Calculated properties

Ba2 Ge1 O6 Pb1 (space group P2$_{1}$) by r²SCAN => electron effective mass 0.57 electron masses
Ga1 Mo2 Ti1 (space group P4/mmm) by r²SCAN => density of states within about 0.2 eV of the Fermi level 0.488 states/eV per atom, Drude plasma energy (mean over directions) 5.397 eV, Drude plasma energy (in the basal plane) 5.802 eV, Drude plasma energy (along c) 4.478 eV, resistivity times mean free path, ρλ (mean over directions) 10.60 10⁻¹⁶ Ω m², resistivity times mean free path, ρλ (in the basal plane) 9.901 10⁻¹⁶ Ω m²
zirconium disilicide (ZrSi$_{2}$) (space group P6$_{2}$22) by HSE => calculated band gap 0.00 eV; vs experiment: ZrSi2 (phase not stated): band gap 0 eV (metallic, no gap)
Bi3 Cd2 K1 Mg2 (space group R$\bar{3}$m) by r²SCAN => density 5.989 g/cm³, mean distance to the nearest neighbour 2.990 Å, lattice constant a 4.846 Å, lattice constant c 38.42 Å, mean distance from the Bi site to its first shell of neighbours 3.006 Å
Al1 C2 Zr1 (space group P4/mmm) by HSE => elastic Debye temperature 625.9 K
As1 Ca1 Cd1 Sb1 Sr1 (space group Cmc2$_{1}$), +2% uniaxial strain along [100] by MACE-MPA-0 (machine-learned potential) (remark: without LO-TO splitting) => highest zone-center phonon 199 cm⁻¹
O4 Sb1 Ta1 (space group Pnc2) by HSE => calculated band gap 4.00 eV; vs experiment: O4 Sb1 Ta1 (phase not stated): band gap 3.7 eV (powder)
As1 Ca4 Cl1 S1 Se1 (space group I$\bar{4}$m2), -0.5% uniaxial strain along [100] by r²SCAN => static dielectric constant 11.9